Calculated properties

PET-OMAD-S (machine-learned potential) predicts that CaAu2AgZn2 [P-3m1] has a VRH shear modulus G of 27.15 GPa, a Young's modulus E in the Hill approximation of 72.34 GPa, a C11 of 147.6 GPa, a C12 of 85.77 GPa, a C13 of 49.80 GPa and a C33 of 65.12 GPa.
DFT (PBEsol) gives Pb2Sn2SSe3 [P4mm] a theoretical energy of the lowest unoccupied state relative to the highest occupied state of 0.072 eV and a theoretical largest gap near E_F of 0.346 eV.
DFT (PBEsol) gives ZrCuAl2 [C2/m] a N(E) within ~0.4 eV of E_F of 0.326 states/eV per atom.
DD-r2SCANH gives a substitutional Br impurity at the Cl site in PbFCl-type CaHCl [P4/nmm] (1 out of 16) a theoretical largest gap near E_F of 6.374 eV and a theoretical energy of the lowest unoccupied state relative to the highest occupied state of 6.374 eV.
r2SCAN meta-GGA predicts that a (110)-oriented Rb2LiAlH6 surface [Fm-3m] (8.4-Å-thick slab) has a surface energy per unit area of 0.4 J/m2.
HSE12s predicts that a (11-20)-oriented Nb3WCN3 surface [P3m1] (5.9-Å-thick slab) has a work function Φ of 4.2 eV.
MACE-MPA-0 (machine-learned potential) gives ZrFe4Ge2 [P42/mnm] a formation enthalpy of -0.3 eV atom⁻¹.
r2SCAN meta-GGA predicts that Si substituting for As in Pt5NiAs [Pmmm] (1 in 4) has a total spin moment m_s of the cell of 0.000 Bohr magnetons.
HISS gives a neutral Pt vacancy (next to 6 Pt, 1 Sc and 7 Y) in Y5ScPt6 [C2/m] (24-atom cell) a N(E) within ~0.4 eV of E_F of 0.455 states/eV per atom.
DFT (PBEsol) gives a neutral Au-on-Zr antisite defect (13-fold site) in Zr6AuSn2 [P31m] (27-atom host supercell, chemical potentials taken from the elemental phases) a formation enthalpy of 1.2 eV.
DFT-LDA predicts that a 2D sheet of Zr2VTe6 [C2/m] (1-layer-thick film) has a N(E) within ~0.2 eV of E_F of 0.661 states/eV per atom, a spin polarisation of the electronic states near the Fermi level of 72.23 % and a highest spin moment of any atom of 1.649 Bohr magnetons.
SevenNet-0 (machine-learned potential) predicts that V2MnNi3Ga2 [Pn-3m] has a K_0 of 165 GPa.
HSE06 hybrid DFT predicts that neutral interstitial Sn in Au2CuSn3 [P312] (supercell of 36 atoms) has a N(E) within ~0.4 eV of E_F of 0.301 states/eV per atom.
PET-OMat-S (machine-learned potential) predicts that a (11-20)-oriented YNi2CuGa4 surface [R-3m] (6.1-Å-thick slab) has a surface energy per unit area of 1.1 J/m2.
r2SCAN meta-GGA predicts that a substitutional Mo impurity at the Ag site in orthorhombic AgCNS (1 out of 8) has a total spin moment m_s of the cell of 3 Bohr magnetons and a highest spin moment of any atom of 1.607 Bohr magnetons.
r2SCAN meta-GGA predicts that K4Au4SeS7 [Imm2] has a directional harmonic mean hole mass ⟨1/m_h*⟩⁻¹ of 2.082 m_e and an alloy formation enthalpy from the P4/mbm parent compounds KAuSe2 and KAuS2 of 2.281 meV per atom.